normal-density amorphous SiO2 generated by bond switching, reaction Si-O + HF → Si-F + H-O of one molecule with one Si-O bond, local geometry of one site selected for a low transition state: Si–O 1.62 Å, Si–O–Si 122°, 4 O nearest neighbours at the attacked Si, 2 Si at the leaving O by r2SCAN+rVV10 (remark: this method missed its lab check on reaction energies; the glass is a bond-switching model; the attacked bond doesn't fully break) => reaction free energy (25 °C, 1 bar of each gas) -0.06 eV, reaction free energy (400 °C, 1 bar of each gas) 0.54 eV, reaction free energy (900 °C, 1 bar of each gas) 1.30 eV
the gas-phase reaction Sb(NEt2)3 → Sb(NHEt)(NEt2)2 + C2H4 by r2SCAN-D4//PBE0-D3(BJ) (remark: not checked against measurements) => reaction enthalpy at 298 K 79.4 kJ/mol
WRh3 (P63/mmc) by LAK (remark: not checked against measurements) => resistivity–mean free path product for transport along a, constant-λ approximation 12.2 ×10⁻¹⁶ Ω m², ρλ along the c axis at constant λ 8.30 ×10⁻¹⁶ Ω m², direction-averaged ρ₀λ product (constant mean free path approximation) 10.5 ×10⁻¹⁶ Ω m²
a-SiO2 on a-InGaZnO4, Zn atom (bonded to 4 O at 1.93 to 2.13 Å; 4.1 Å from the defect's centre; 3.2 Å into the amorphous InGaZnO4 from the interface) at a Ga vacancy with added H (charge 0; 2.8 Å into the amorphous InGaZnO4 from the interface) in a stack by PBEsol ΔSCF on HSE06 geometries (remark: atoms' shifts narrowly missed their lab check; one small model of the interface; includes a wider rearrangement of the stack) => change in the same atom's Zn 2p binding energy on introducing the defect 0.00 eV, Zn 2p chemical shift due to initial-state effects, relative to the same atom in the defect-free system -0.02 eV, final-state term of ΔE_B(Zn 2p) relative to the same atom in the defect-free model 0.02 eV
Ni-Al compound NiAl (Pm-3m, cubic), interstitial fluorine atom (F_i), at 1 bar F2, assuming no compound formation by PBEsol on rescaled r2SCAN geometries (remark: not checked against measurements) => log₁₀ c_eq (dissolved F atoms per host atom, T = 100 °C) -7.1, log₁₀ c_eq (dissolved F atoms per host atom, T = 400 °C) -5.5, log₁₀ c_eq (dissolved F atoms per host atom, T = 800 °C) -4.7
Ni (Fm-3m), solute Cd on the (111) surface, unreconstructed, with the B step (close-packed, with a triangular microfacet), on the vicinal (332) surface with terraces 11.3 Å wide, one Cd per 7.3 Å of step, with Cd in place of a top-layer Ni atom at the step's foot by PBEsol => local magnetic moment on Cd 0.0 μ_B
β-Si3N4, interstitial gold atom (Au_i), charge 0, spin 1/2, about C3h symmetry, nucleus: Si with 4 N at 1.72 to 1.75 Å, 3.09 Å from the atom with the most spin, mean of 6 alike by DD-PBE0 on HSE06 geometries (remark: the isotropic part lacks core polarization) => isotropic hyperfine interaction with the ²⁹Si nucleus -0.85 MHz, axial component b of the ²⁹Si hyperfine tensor (A∥ = a + 2b) -0.55 MHz
CH3OH* dissociation to CH2OH* and H* on the Mo(110) surface at a Cp precoverage of 2.3 nm⁻², periodic surface cell of 1.75 square nanometres by r2SCAN+rVV10//rev-vdW-DF2 (remark: the same calculation in rev-vdW-DF2 missed its lab check on clean surfaces' barriers; the clean surface's cell may differ in width) => transition-state energy relative to that on the clean surface, both referenced to the gas phase 0.17 eV